Computed values

- Cd₂MgO₆Zn₃ (space group P3m1): r²SCAN average electron effective mass 0.16 mₑ
- Ca₅O₆V (space group C2/m): PBEsol+SOC (remark: not the ground state) maximum site-projected spin moment 2.453 μ_B, magnitude of the largest atomic orbital magnetic moment 0.037 μ_B
- Ca₃GeO₈SiSr (space group C2): BLYP+D3(BJ) formation energy -3.13 eV per atom
- 2-MnP₄, under biaxial strain of -2% in the (010) plane: MACE-MPA-0+D3(BJ) (machine-learned potential) elastic strain energy 13.82 meV/atom, average in-plane stress (tensile positive) -8.083 GPa
- Al₃As₂P (space group P3m1): PET-OMAD-S (machine-learned potential) formation energy -0.47 eV per atom
- Sr2ZnCdO2Te2 (space group Cm): r2SCAN+D3(BJ) (remark: doubtful: it includes the strain energy of another functional's geometry) formation energy -1.76 eV per atom
- Li6PO5F (space group F-43m): SevenNet-l3i5 (machine-learned potential) V/N 10.7 Å3/atom
- zincblende MgTe, uniaxial [001] strain of -1.2%: WC calculated Eg (direct) 2.275 eV [measured: unstrained MgTe (zincblende, F-43m): band gap = 3.4 eV (direct, low temperature)]
- L12 TaRh3 (space group Pm-3m): RPA@r2SCAN formation energy -0.62 eV per atom
- Hg2SSe (space group Pmm2): GGA-PBEsol (remark: metallic, and in good metals electrons carry most of the heat; the lattice part leaves out scattering by electrons, so may be too high) softest optical mode frequency at q = 0 (negative if unstable) 16.94 cm^-1, orientation-averaged phonon thermal conductivity at 300 K 0.657 W m⁻¹ K⁻¹, lattice thermal conductivity (κxx + κyy + κzz)/3 at 300 K with one isotope per element 0.659 W m⁻¹ K⁻¹
- Ta₃V₂ (space group R3̄m), constrained to the V₂Mo₃ lattice: GGA-PBEsol ρ0 × λ (∥ c) 4.962 10⁻¹⁶ Ω m²
- MgSSeZn (space group P6₃mc): r²SCAN calculated band gap Eg 2.58 eV
- CaHO₂V (space group P4/mmm): HSE06 (remark: not the ground state; doubtful) softest optical mode frequency at q = 0 (negative if unstable) 163.3 cm^-1
- TiNiCuAl (space group F-43m), at 4 GPa: HSE06 N(E) within ~0.2 eV of EF 0.316 states/eV per atom, Fermi velocity averaged over the Fermi surface 4.362 10⁵ m/s
- MgZn2F6 (space group P-31m), at 12 GPa: r²SCAN relative volume change -8.928 %
- Hf3V2CN4 (space group P3m1): optB86b-vdW net spin moment 0.10 μ_B/atom
- Al₂BLuOs₂ (space group P4/mmm): r²SCAN (remark: without LO-TO splitting) highest optical phonon frequency at Γ 656 cm^-1
- CdAs2 (space group I4122), at 3 GPa: GGA-PBEsol relative volume change -5.747 %
- Ta (space group Im-3m): GGA-PBEsol resistivity ρ at 300 K 12.5 micro-ohm cm [measured: resistivity = 13.5 μΩ cm (bulk)]
- Li₄SSe₃ (space group P3m1): rev-vdW-DF2 V/N 18.8 Å3/atom
- As₂BeMgP₂Pb₂ (space group P1): r²SCAN V/N 24.8 Å3/atom
- Au₂Mg₂Y (space group I4/mmm): HSE06 formation energy -0.64 eV per atom
- CrNa₂Te₄Ti (space group P2/m): HSE06 (remark: doubtful) calculated band gap Eg 0.45 eV
- Mg₅S₃Se₂ (space group Cm), under biaxial strain of -2.4% in the (001) plane: GGA-PBEsol static dielectric constant ε0 6.9
- MoRu₂Ti₃ (space group P4/mmm), constrained to the Zr₃MoRu₂ lattice: HSE06 calculated band gap Eg 0.00 eV
- Pb₅SiSn₂ (space group P3m1): PET-OMat-S (machine-learned potential) (remark: without LO-TO splitting) highest optical phonon frequency at Γ 254 cm^-1
- Cu₂NiSc₃ (space group Cmmm): HSE06 N(E) within ~0.2 eV of EF 0.497 states/eV per atom
- Li₂N₉Na (space group C2/m): r²SCAN largest normal-mode wavenumber at the simulation cell's Brillouin-zone center 2206 cm^-1, enthalpy of mixing ΔH_mix from the C2/m end members LiN₃ and NaN₃ 8.209 meV/atom
- LaNS₂Sc₂ (space group P3̄m1): HSE06 (remark: without LO-TO splitting) highest optical phonon frequency at Γ 428 cm^-1
- AlAsC₂Mo₄ (space group P6̄m2): rVV10 N(E) within ~0.2 eV of EF 0.662 states/eV per atom
- HfO₈Zr₃ (space group P2/m): r²SCAN (remark: doubtful) average electron effective mass 0.87 mₑ
- CaLi₂Na₂P₂ (space group R3̄m): WC V/N 19.5 Å3/atom